Simulation summary

GGA-PBEsol predicts that Ta2WAl (P4/mmm) has a lowest zone-center optical phonon frequency (negative if imaginary) of 119.0 1/cm.
GGA-PBEsol gives RuPtNiAl3 (P4mm) a lowest zone-center optical phonon frequency (negative if imaginary) of 96.37 1/cm.
SevenNet-0 (machine-learned potential) gives Sr2MgNiIn6 (P-3m1) a lowest zone-center optical phonon frequency (negative if imaginary) of 30.93 1/cm.
EAM (force field) predicts that Zr4CoPt (I422) has a lowest zone-center optical phonon frequency (negative if imaginary) of 78.58 1/cm.
r²SCAN predicts that CaPd2SiP (I4mm) has a lowest zone-center optical phonon frequency (negative if imaginary) of 88.93 1/cm.
MACE-MPA-0 (machine-learned potential) predicts that PdAgSn2 (P-3m1) has a lowest zone-center optical phonon frequency (negative if imaginary) of 69.24 1/cm.
EAM (force field) gives Fe6Pt5Ni (Immm) a lowest zone-center optical phonon frequency (negative if imaginary) of 63.87 1/cm.
LDA gives Ca2TeCl2 (P-3m1) a lowest zone-center optical phonon frequency (negative if imaginary) of 114.4 1/cm.
PET-OMat-S (machine-learned potential) gives Pt2B (Pnnm) a lowest zone-center optical phonon frequency (negative if imaginary) of 73.40 1/cm.
GGA-PBEsol gives Sc4PtNi3 (R-3m) a lowest zone-center optical phonon frequency (negative if imaginary) of 72.23 1/cm.
GGA-PBEsol gives PtAu4Cu5 (P4/mmm) a lowest zone-center optical phonon frequency (negative if imaginary) of 38.85 1/cm.
PET-OMAD-S (machine-learned potential) gives Ag2Zn8Ga (C2/m) a lowest zone-center optical phonon frequency (negative if imaginary) of 55.18 1/cm.
MACE-MPA-0 (machine-learned potential) gives Ti3MoAl2 (P-3m1) a lowest zone-center optical phonon frequency (negative if imaginary) of 131.3 1/cm.
MACE-MPA-0 (machine-learned potential) gives NiAuSnBi (P3m1) a lowest zone-center optical phonon frequency (negative if imaginary) of 74.52 1/cm.
GGA-PBEsol gives ScZrZn2 (P4/mmm) a lowest zone-center optical phonon frequency (negative if imaginary) of 139.5 1/cm.
PET-OMat-S (machine-learned potential) gives AgMnSe2 (R3m) (remark: not the ground state) a lowest zone-center optical phonon frequency (negative if imaginary) of 42.91 1/cm.
GGA-PBEsol gives LiCdInSe3 (Cm) a lowest zone-center optical phonon frequency (negative if imaginary) of 43.94 1/cm.
SevenNet-l3i5 (machine-learned potential) predicts that In3Ga2PAs4 (Cm) has a lowest zone-center optical phonon frequency (negative if imaginary) of 55.84 1/cm.
PET-OMat-S (machine-learned potential) gives NbRhPt3 (Cmcm) a lowest zone-center optical phonon frequency (negative if imaginary) of 69.65 1/cm.
GGA-PBEsol gives LaPdZn2Si (Imm2) a lowest zone-center optical phonon frequency (negative if imaginary) of 57.06 1/cm.
SevenNet-l3i5 (machine-learned potential) predicts that TaNb2Mo3 (Cmm2) has a lowest zone-center optical phonon frequency (negative if imaginary) of 39.03 1/cm.
GGA-PBEsol gives ordered HfZr0.5Ti0.5N (Amm2) a lowest zone-center optical phonon frequency (negative if imaginary) of 43.32 1/cm.
rVV10 gives TaSnS4 (P21/m) a lowest zone-center optical phonon frequency (negative if imaginary) of 42.82 1/cm.
SevenNet-0+D3(BJ) (machine-learned potential) predicts that HfTiB4 (I-4m2) has a lowest zone-center optical phonon frequency (negative if imaginary) of 176.4 1/cm.
GGA-PBEsol predicts that BaAu3Si (R3m) has a lowest zone-center optical phonon frequency (negative if imaginary) of 29.94 1/cm.
PET-OMAD-S (machine-learned potential) gives Mg5In6Al (Immm) a lowest zone-center optical phonon frequency (negative if imaginary) of 51.80 1/cm.
PET-OMAD-S (machine-learned potential) predicts that ScNb2B4 (Immm) has a lowest zone-center optical phonon frequency (negative if imaginary) of 170.0 1/cm.
GGA-PBEsol predicts that Pb3Sn2S3Se2 (I4mm) has a lowest zone-center optical phonon frequency (negative if imaginary) of -55.98 1/cm.
MACE-MPA-0 (machine-learned potential) gives Co5Ga4Ge (P4/mmm) a lowest zone-center optical phonon frequency (negative if imaginary) of 68.58 1/cm.
rVV10+SOC predicts that NbVB (I4/mmm) has a lowest zone-center optical phonon frequency (negative if imaginary) of 183.8 1/cm.
PET-OMat-S (machine-learned potential) predicts that Mn3Co3Si2 (R3m) has a lowest zone-center optical phonon frequency (negative if imaginary) of 150.6 1/cm.
GGA-PBEsol predicts that SrAl2Ge2O8 (P-3) has a lowest zone-center optical phonon frequency (negative if imaginary) of 84.01 1/cm.